ThV2O6 in Cmmm; r²SCAN+U; ΔEf: -3.01 eV atom⁻¹